Simulation summary

Compound; Space group; Method; Result
CuMg2Pd6; #136; r²SCAN; "mean Bader charge (Mg) 1.60 e; mean Bader charge (Pd) -0.55 e; mean Bader charge (Cu) 0.10 e"
Co3Pt; #25; r²SCAN; "mean Bader charge (Co) 0.25 e; mean Bader charge (Pt) -0.76 e"
In5La4S13; #55; r²SCAN; "mean Bader charge (La) 1.94 e; mean Bader charge (In) 1.36 e; mean Bader charge (S) -1.12 e"
FePPd5; #123; r²SCAN; "mean Bader charge (Fe) 0.85 e; mean Bader charge (Pd) -0.18 e; mean Bader charge (P) 0.06 e"
SnSe2; R-3m; r²SCAN+rVV10; "mean Bader charge (Sn) 1.38 e; mean Bader charge (Se) -0.69 e"
Na4InSbO6; C2; r²SCAN; "mean Bader charge (Na) 0.87 e; mean Bader charge (In) 1.89 e; mean Bader charge (Sb) 2.95 e; mean Bader charge (O) -1.38 e"
CaCu2Sr; #160; r²SCAN+rVV10; "mean Bader charge (Sr) 1.07 e; mean Bader charge (Ca) 0.84 e; mean Bader charge (Cu) -0.95 e"
nickel(II) titanate; #1; r²SCAN+U; "mean Bader charge (Ni) 1.36 e; mean Bader charge (Ti) 2.36 e; mean Bader charge (O) -1.24 e"
C9H8ClN9O6; #2; r²SCAN+rVV10; "mean Bader charge (C) 0.50 e; mean Bader charge (H) 0.34 e; mean Bader charge (O) -0.47 e; mean Bader charge (N) -0.41 e; mean Bader charge (Cl) -0.76 e"
C4H8N2NiO6; P21/c; r²SCAN+U+rVV10; "mean Bader charge (N) -1.36 e; mean Bader charge (H) 0.30 e; mean Bader charge (Ni) 1.41 e; mean Bader charge (C) 1.62 e; mean Bader charge (O) -1.26 e"
B2K3Nb3O12; #189; r²SCAN; "mean Bader charge (K) 0.87 e; mean Bader charge (Nb) 2.94 e; mean Bader charge (B) 2.41 e; mean Bader charge (O) -1.36 e"
Cr2FrGaO8; #147; r²SCAN+U; "mean Bader charge (Fr) 0.95 e; mean Bader charge (Ga) 2.11 e; mean Bader charge (Cr) 2.23 e; mean Bader charge (O) -0.94 e"